{"formula": "alpha-Al2O3", "case": "complex formed by a germanium substitutional on aluminum and a lanthanum substitutional on aluminum, charge +2, spin 1/2, about C1 symmetry, nucleus: Al with 6 O at 1.78 to 2.24 Å, 2.24 Å from the atom with the most spin", "xc": "PBEsol on HSE06 geometries", "²⁷Al nuclear quadrupole coupling constant (NQCC) [MHz]": -8.18, "Voronoi spin population of the atom [electrons]": -0.002}
{"formula": "wurtzite AlN", "case": "complex formed by a hafnium substitutional on aluminum and a hafnium substitutional on aluminum, charge +1, spin 1/2, about Cs symmetry, nucleus: Al with 4 N at 1.85 to 1.90 Å, 3.24 Å from the atom with the most spin", "xc": "PBEsol on HSE06 geometries", "²⁷Al nuclear quadrupole coupling constant (NQCC) [MHz]": -3.65, "Voronoi spin population of the atom [electrons]": 0.008}